| formula | space group | case | functional | result |
|---|---|---|---|---|
| Cd2Fe3Si | R-3m | +1.6% biaxial strain in the (0001) plane | SevenNet-0 (machine-learned potential) | strain energy Es 3.343 meV/atom; average of the two in-plane principal stresses (tension taken as positive) 2.282 GPa |
| MgHfIrAl intermetallic | No. 216 | - | HSE06 | lattice parameter a 6.369 angstrom; crystal density 10.85 g/cm^3; average nearest-neighbor distance ⟨dNN⟩ 2.758 angstrom |
| titanium tungsten antimonide TiW2Sb | No. 131 | - | SevenNet-0 (machine-learned potential) | E_form -0.12 eV per atom |
| K2TeI4 | No. 139 | - | r2SCAN | mh* (harmonic average over directions) 3.316 mₑ |